Simulation summary

## nonpolar o-phase (Pbcn) Hf$_{0.5}$Zr$_{0.5}$O$_2$ (100) film with 6 layers of metal ions and vacuum on both sides, indexed on a 4.9 × 5.7 × 5.2 Å cell, Hf and Zr in alternate planes, with 1 HF taken up on each face per 30 Å² cell
r2SCAN+rVV10 results
remark: not checked against measurements
surface stress along the 5.21 Å cell edge (tensile positive): -1.65 N/m
surface stress perpendicular to the 5.21 Å cell edge (tensile positive): 1.08 N/m
absolute shear surface stress along the 5.21 Å lattice vector: 0.89 N/m